FeGeMn<sub>2</sub> (F-43m, No. 216) was studied in r²SCAN, where its TDDFT absorption depth at 30.4 nm equals 26.7 nm, its TDDFT absorption depth at 58.4 nm equals 11.9 nm, its reflectivity at 30.4 nm (TDDFT) equals 0.34 % and its reflectivity at 58.4 nm (TDDFT) equals 13.5 %.
Within r²SCAN, Al<sub>5</sub>CuZr<sub>2</sub> (Pbam, No. 55) is found to have a TDDFT absorption depth at 30.4 nm of 15.7 nm, a TDDFT absorption depth at 58.4 nm of 68.6 nm, a reflectivity at 30.4 nm (TDDFT) of 0.97 % and a reflectivity at 58.4 nm (TDDFT) of 3.51 %.
Within r²SCAN, Al<sub>3</sub>Au<sub>4</sub> (I4/mmm, No. 139) is found to have a TDDFT absorption depth at 30.4 nm of 13.8 nm, a TDDFT absorption depth at 58.4 nm of 11.5 nm, a reflectivity at 30.4 nm (TDDFT) of 1.04 % and a reflectivity at 58.4 nm (TDDFT) of 6.8 %.
FeNi<sub>4</sub> (I4/m, No. 87) was studied in r²SCAN, where its TDDFT absorption depth at 30.4 nm equals 15.5 nm, its TDDFT absorption depth at 58.4 nm equals 8.0 nm, its reflectivity at 30.4 nm (TDDFT) equals 1.24 % and its reflectivity at 58.4 nm (TDDFT) equals 9.6 %.
Within r²SCAN, AlFe<sub>4</sub>Ge (C2/m, No. 12) is found to have a TDDFT absorption depth at 30.4 nm of 25.4 nm, a TDDFT absorption depth at 58.4 nm of 12.4 nm, a reflectivity at 30.4 nm (TDDFT) of 0.50 % and a reflectivity at 58.4 nm (TDDFT) of 13.4 %.
AlCr<sub>4</sub>Se<sub>8</sub> (F-43m, No. 216) was studied in r²SCAN, where its TDDFT absorption depth at 30.4 nm equals 155.9 nm, its TDDFT absorption depth at 58.4 nm equals 18.4 nm, its reflectivity at 30.4 nm (TDDFT) equals 0.13 %, its reflectivity at 58.4 nm (TDDFT) equals 9.2 % and its ratio of the absorption depth at 30.4 nm to that at 58.4 nm equals 8.5.
La<sub>2</sub>NaO<sub>6</sub>Ru (P2<sub>1</sub>/c, No. 14) was studied in r²SCAN, where its TDDFT absorption depth at 30.4 nm equals 18.4 nm, its TDDFT absorption depth at 58.4 nm equals 8.6 nm, its reflectivity at 30.4 nm (TDDFT) equals 1.64 % and its reflectivity at 58.4 nm (TDDFT) equals 6.5 %.
Within r²SCAN, O<sub>11</sub>Sr<sub>4</sub>V<sub>4</sub> (Pm, No. 6) is found to have a TDDFT absorption depth at 30.4 nm of 16.2 nm, a TDDFT absorption depth at 58.4 nm of 8.5 nm, a reflectivity at 30.4 nm (TDDFT) of 1.15 % and a reflectivity at 58.4 nm (TDDFT) of 6.6 %.